Simulation summary

Within rev-vdW-DF2, the decomposition of surface-bound AlF3 to surface-bound AlF2 and fluorine adatom on Ru(0001) is found to have a Al-F distance in the transition state (breaking bond) of 2.74 Å, a magnitude of the transition state's imaginary frequency (rigid slab) of 118 cm-1, a net Bader charge on the adsorbate in the transition state of -0.19 e and a zero-point correction to the forward barrier of -0.04 eV.

Within harmonic transition-state theory on optB88-vdW//rev-vdW-DF2, H2(a) → 2 H(a), TiN(100), N/Ti termination (remark: the same calculation in rev-vdW-DF2 missed its lab check on barriers) is found to have a log10 of the forward rate constant in s⁻¹ (200 °C) of 2.1, a log10 of the forward rate constant in s⁻¹ (300 °C) of 3.7, a log10 of the forward rate constant in s⁻¹ (400 °C) of 4.8, a log10 of the backward rate constant in s⁻¹ (300 °C, per site at unit coverages) of 8.5 and a log10 of the reaction probability per collision from the gas (300 °C) of -9.4.

lone Ir atom on a substrate-free pristine 1T-HfSe2 single layer was studied in rev-vdW-DF2 on r²SCAN+rVV10 geometries (remark: not checked against measurements), where its barrier to pass through the sheet from where it lands equals 1.03 eV.

Within rev-vdW-DF2//r²SCAN+rVV10, the reaction Ta(NMe2)5 → C10H29N5Ta* + H* (by C-H scission; Ta(NMe2)5 = pentakis(dimethylamido)tantalum) at a full inhibitor layer of acetic acid (bound by AcOH → C2H3O2* + ½ H2; 6.7 per nm²), less one molecule per cell, on bare Cu(111) surface (1.48 nm² supercell) (remark: not checked against measurements; the inhibitors move aside, over an unknown barrier) is found to have a transition-state energy (relative to the separated reactants) of 1.32 eV, an activation barrier (from the adsorbed state) of 1.97 eV, a shift of the transition-state energy by the inhibitor (inhibited less uninhibited surface, each at its best site) of 1.65 eV and a reaction energy (from the separated reactants to the adsorbed products) of -0.18 eV.